First-principles data

crystal & space group & theory & remark & ΔH$_{mix}$ relative to Sc$_{3}$RhZn$_{2}$ (P4/mmm) and La$_{3}$RhZn$_{2}$ (P4/mmm) [meV/atom] \\
\hline
La2ScRhZn2 & I4/mmm & WC & doubtful: it includes the strain energy of another functional's geometry & 60.47 \\
La5ScRh2Zn4 & I4mm & PET-MAD-S 1.6 (machine-learned potential) & doubtful: the cell and its end members may not have kept one structure & 30.18 \\